Simulation summary

| compound | space group | case | theory | calculated gap between filled and empty levels [eV] |
|---|---|---|---|---|
| titanium disulphide (TiS2) | - | Bi substitutional on Ti (BiTi) in a sheet, 1 of 12 replaced | GGA-PBEsol | 0.000 |
| Ta-Ru-Au compound TaRuAu | I4mm | Ga substitutional on Au (GaAu), 1 of 9 replaced | DFT-LDA | 0.000 |
| α2-trititanium aluminide | - | Au substitutional on Al (AuAl), 1 of 6 replaced | optB88-vdW | 0.000 |
| zirconium platinum silicide (ZrPtSi) | P31m | Bi substitutional on Si (BiSi) (next to 3 Pt and 6 Zr), 1 of 9 replaced | r2SCAN meta-GGA | 0.000 |